Calculated properties

formula & symmetry & system & theory & calculated smallest direct gap [eV] \\
\hline
SnWO₅ & Pm, no. 6 & biaxial ε∥ = +0.75%, (001) plane & HSE06@PBE & 2.647 \\